Simulation summary

## MgAg6Zn5 (Immm)
r2SCAN meta-GGA results
stiffness coefficient c44: 65.0 GPa
stiffness coefficient c55: 11.6 GPa
stiffness coefficient c66: 62.6 GPa